Computed values

At the GGA-PBEsol level, neutral antisite Ni on the Rh sublattice in Ba2RhNi [R3m, no. 160] (28-atom supercell, elemental reference states) shows an energy of formation of 0.48 eV.

At the rVV10 level, a neutral Ga vacancy (site 2 of 4) in ordered GaSe0.75S0.25 [Pmc2_1, no. 26] (32-atom supercell, elemental reference states) shows an energy of formation of 2.25 eV.

At the mBEEF level, a neutral O vacancy (next to 2 Ta) in K3ZrTa2O9 [P-3m1, no. 164] (30-atom supercell, elemental reference states) (remark: doubtful: it includes the strain energy of another functional's geometry) shows an energy of formation of -0.09 eV.

At the r²SCAN level, a neutral Mn vacancy in RbMnP [P4/nmm, no. 129] (24-atom supercell, elemental reference states) (remark: doubtful: it includes the strain energy of another functional's geometry) shows an energy of formation of 1.01 eV.

According to r²SCAN, a neutral O interstitial in ordered Mg0.5Zn0.5Se [Cm, no. 8] (24-atom supercell, elemental reference states) has an energy of formation of -0.64 eV.

According to r²SCAN, a neutral Sb vacancy (site 3 of 3) in a sheet of BiSbSeTe2 (30-atom supercell, elemental reference states) (remark: doubtful: the cell, or its vacuum, may be too small for this result) has an energy of formation of 1.76 eV.

According to GGA-PBEsol, a neutral P vacancy in YRh5SnP2 [P4/mmm, no. 123] (36-atom supercell, elemental reference states) has an energy of formation of 3.86 eV.

At the r²SCAN level, neutral antisite Zr on the vanadium sublattice in a sheet of Zr2VSe6 (36-atom supercell, elemental reference states) shows an energy of formation of -2.57 eV.

At the PET-OMAD-S (machine-learned potential) level, neutral antisite Ir on the Pt sublattice (next to 2 Ir and 10 Pt) in IrPt7 [Fm-3m, no. 225] (supercell of 32 atoms, under platinum-rich conditions) shows an energy of formation of -0.13 eV.

At the GGA-PBEsol level, a neutral H interstitial in Ca3InN3 [P6_3/m, no. 176] (28-atom supercell, elemental reference states) shows an energy of formation of -0.34 eV.

According to GGA-PBEsol, a neutral Pd vacancy in ScHfPtPd [F-43m, no. 216] (32-atom supercell, elemental reference states) has an energy of formation of 1.91 eV.

According to GGA-PBEsol, a neutral Se vacancy (site 2 of 2) in Y8C3Se4O [R-3m, no. 166] (32-atom supercell, elemental reference states) has an energy of formation of 4.05 eV.

At the LAK level, neutral interstitial C in ordered Hf0.5Zr1.5AlC [P3m1, no. 156] (32-atom supercell, elemental reference states) (remark: doubtful: it includes the strain energy of another functional's geometry) shows an energy of formation of 1.25 eV.

At the r²SCAN level, a neutral P vacancy (next to 1 Al and 3 In) in In2AlP3 [C222, no. 21] (24-atom supercell, elemental reference states) shows an energy of formation of 3.12 eV.

At the HSE06 level, a neutral N vacancy (next to 3 Al, 2 Sc and 1 Y) in YSc3Al2N6 [C2/m] (36-atom cell, from the pure elements) (remark: doubtful: it includes the strain energy of another functional's geometry) shows an energy of formation of 3.62 eV.

At the r²SCAN level, a neutral Al vacancy in Hf2Ni9Al [P4/mmm, no. 123] (48-atom supercell, elemental reference states) shows an energy of formation of 3.73 eV.